Computed values

MgSnBr4 in C2/m by r²SCAN+rVV10 -> volume 30.4 Å³/atom
beryllium carbonate (BeCO3) in No. 167 by DFT-HSE06 -> volume 7.1 Å³/atom